Computed values

Within HSE06 on r2SCAN geometries, an O atom (neighbours Zn at 1.92 Å (which has 4 O), In at 2.06 Å (5 O), In at 2.18 Å (6 O); 2.48 Å from the defect) at interstitial H (charge 0; as H on metal; nearest metals Zn at 1.7 Å, Zn at 1.8 Å, In at 2.4 Å, Zn at 2.5 Å and In at 3.2 Å) in amorphous InGaZnO4 (remark: a learned potential made the glass; this form is never the stable one in HSE06) is found to have a local s spin magnetization inside the PAW sphere of 0.003 electrons and a l = 1 projected spin population in the atom's PAW augmentation sphere of 0.096 electrons.